[r2SCAN meta-GGA] Cr₂Sc₂Sr₃As₂O₅ [I4/mmm]: density of states within about 0.4 eV of the Fermi level = 0.245 states/eV per atom, largest spin moment on one atom = 3.229 μB
[r2SCAN meta-GGA] Y2Cu4Bi5 [I4/mmm], on the lattice of Y2Cu4Sb5: density of states within about 0.4 eV of the Fermi level = 0.273 states/eV per atom
[GGA-PBEsol] ordered Zn₀.₇₅Cd₀.₂₅IrRhAl [P4̄3m] (remark: doubtful): density of states within about 0.4 eV of the Fermi level = 0.336 states/eV per atom
[optB88-vdW] magnesium gallium selenide [R3m]: density of states within about 0.4 eV of the Fermi level = 0.376 states/eV per atom
[r2SCAN+D3(BJ)] VTi₃S₃Se₅ [P3m1], +1.5% axial strain in the [11̄00] direction: density of states within about 0.4 eV of the Fermi level = 0.359 states/eV per atom, spin polarisation near the Fermi level = 11.35 %, largest spin moment on one atom = 1.188 μB
[HSE12] Al₇Ni₅ [Amm2]: density of states within about 0.4 eV of the Fermi level = 0.290 states/eV per atom
[rev-vdW-DF2] ordered HfSnS₂.₅Se₁.₅ [Pm], at the lattice parameters of Hf₂Ti₂S₅Se₃: density of states within about 0.4 eV of the Fermi level = 0.207 states/eV per atom
[GGA-PBEsol] Bi₂Ba₃N₇ [I4/mmm], at the lattice parameters of Ba₃Bi₂O₇: density of states within about 0.4 eV of the Fermi level = 1.051 states/eV per atom
[GGA-PBEsol] PtCo₆Ge₄ [P3m1]: density of states within about 0.4 eV of the Fermi level = 1.078 states/eV per atom, spin polarisation near the Fermi level = -35.96 %, largest spin moment on one atom = 1.367 μB
[DFT-LDA] Cd3N2 [C2/m]: density of states within about 0.4 eV of the Fermi level = 0.092 states/eV per atom
[BLYP] IrZrSi [Pnma]: density of states within about 0.4 eV of the Fermi level = 0.546 states/eV per atom
[rev-vdW-DF2] ordered SnTaS₀.₅Se₃.₅ [P3m1], +1.6% (0001) biaxial strain: density of states within about 0.4 eV of the Fermi level = 0.379 states/eV per atom, energy relative to the unstrained cell = 5.234 meV/atom, mean in-plane stress, positive in tension = 2.152 GPa
[HSE06 hybrid DFT] MoNb₁₁ [Immm]: density of states within about 0.4 eV of the Fermi level = 1.024 states/eV per atom
[v2-sregTM] Ni₄Zr₃Si₃Ge [Imm2]: density of states within about 0.4 eV of the Fermi level = 0.410 states/eV per atom
[r2SCAN meta-GGA] W₃TaS₇Se [P3m1]: density of states within about 0.4 eV of the Fermi level = 0.184 states/eV per atom
[DFT-LDA] Fe₄V₃NbTa₄ [P2/m]: density of states within about 0.4 eV of the Fermi level = 1.215 states/eV per atom